First-principles data

- AuBi8Pd8Y7(111) surface [F-43m, no. 216]: r2SCAN meta-GGA γ_surf 1.15 J/m2
- O19Sr7W4(001) surface [C2/m, no. 12]: r2SCAN meta-GGA γ_surf 0.77 J/m2
- 1T-tantalum ditelluride(0001) surface [P-3m1, no. 164]: r2SCAN+rVV10 γ_surf 0.19 J/m2
- Ir4Sc3Zn(001) surface [P4/mmm, no. 123]: r2SCAN meta-GGA γ_surf 2.19 J/m2
- ferrite (iron), (211) face: r2SCAN meta-GGA γ_surf 2.58 J/m2; vs lab value: Fe (Im-3m): mean surface energy = 2 J/m² (rounded value)
- L12 NiPt3 [Pm-3m], (111) surface: r2SCAN meta-GGA γ_surf 1.70 J/m2
- As3Ge2Sn(01-12) surface [P-3m1, no. 164]: optB86b-vdW γ_surf 0.52 J/m2
- HfK4O4(011) surface [P-1, no. 2]: r2SCAN meta-GGA γ_surf 0.41 J/m2
- CsCl-type LaTl [Pm-3m], (110) surface: r2SCAN meta-GGA γ_surf 0.78 J/m2
- AgLa3S7Sn(10-11) surface [P63, no. 173]: r2SCAN+rVV10 (remark: may be polar) γ_surf 0.84 J/m2
- Hf3FeSi3 [C2/m], (100) surface: r2SCAN meta-GGA γ_surf 2.22 J/m2
- Al4Fe3Mn2(101) surface [C2/m, no. 12]: r2SCAN meta-GGA γ_surf 1.81 J/m2
- lithium nickel vanadate (LiNiVO4) [P4322, no. 95], (100) face: r2SCAN meta-GGA γ_surf 1.04 J/m2
- CaLa2Te4(001) surface [P2/m, no. 10]: r2SCAN+rVV10 γ_surf 0.48 J/m2
- PZr3(120) surface [P42/n, no. 86]: DFT (PBEsol) γ_surf 1.98 J/m2
- Au2Pd8Tl(51-1) surface [C2/m, no. 12]: r2SCAN meta-GGA γ_surf 1.29 J/m2